Within DFT (PBE), a 2D form of ordered Hf₀.₅Zr₀.₅Se₂ (+1.2% uniaxial strain in its plane, at right angles to a shortest lattice vector) is found to have an ionization energy of 5.48 eV.
A 2D form of GaN was studied in DFT (PBEsol), where its ionization energy equals 5.39 eV.
A 2D form of HfSnS₄ was studied in hybrid DFT (HSE06), where its ionization energy equals 7.17 eV.
A 2D form of HfSn₂S₅Se (+1.2% biaxial strain in its plane) was studied in DFT (PBEsol), where its ionization energy equals 6.19 eV.
Within DFT (PBE), a sheet of BN (+2% biaxial strain in its plane) is found to have an ionization energy of 5.90 eV.
A 2D form of PbCl₂ was studied in optB88-vdW, where its ionization energy equals 7.69 eV.
Within DFT (PBE), a 2D form of PtSe₂ (+1.2% biaxial strain in its plane) is found to have an ionization energy of 5.70 eV.
Within DFT (r2SCAN), a 2D form of MgY₂H₈ is found to have an ionization energy of 7.08 eV.